Q: What does r2SCAN give for Pd6As (P4/mmm)?
A: The αV/3 at room temperature (r2SCAN, full QHA) is 13.3 ×10⁻⁶ K⁻¹ and the percentage of the positive CTE contribution offset by negative-Grüneisen modes at room temperature (r2SCAN) is 0.00 %.